Calculated properties

Q: What does rev-vdW-DF2 give for dissociation of adsorbed TiCl3 into TiCl2* and Cl* on Al-terminated Al3Ti(110) (remark: this method missed its lab check)?
A: The intrinsic activation energy of the surface step, from the adsorbed reactant is 0.37 eV.

Q: What does DFT (PBEsol) give for the band of the O-H stretch of hydrogen-bonded OH bonded to Si (the highest in wavenumber of 3 such; one mode per cell) at the reacting site before the step O-H* + SiMe3Cl → O-SiMe3* + HCl on amorphous SiO2 surface carrying 4.1 × 10¹⁴ OH/cm² (supercell cross-section 1.5 nm²) (remark: such values missed their lab check in r2SCAN+rVV10; one small patch, and a learned potential made the glass)?
A: The vibrational frequency in the harmonic approximation is 3471 1/cm.

Task: estimate the scalar-relativistic MP2 result for an isolated pair of neutral Fe and As atoms (lowest electronic state found, classical scattering by the repulsive part of the potential, by centre-of-mass energy) (remark: not checked against measurements; less sure, as one determinant describes the pair poorly).
Answer: σ_m at 100 eV 3.63 Å², σ_m at 300 eV 2.30 Å² and σ_m at 1000 eV 1.21 Å²

Task: estimate the r²SCAN + Boltzmann transport with a constant mean free path result for Pt3Ge [#140] (crystal structure from r2SCAN) (remark: this method missed its lab check; the lattice has imaginary phonons at 295 K in one or more functionals; the bands' parts of the mean Hall coefficient nearly cancel, so unequal scattering could change even its sign).
Answer: ordinary Hall coefficient R_0 at 295 K in a weak field parallel to a (negative for electron-like carriers) 10.4 ×10⁻¹⁰ m³/C, low-field ordinary Hall coeff. (295 K, B ∥ c, n-type negative) -33.2 ×10⁻¹⁰ m³/C and directionally averaged low-field Hall coefficient R_0 at T = 295 K -4.13 ×10⁻¹⁰ m³/C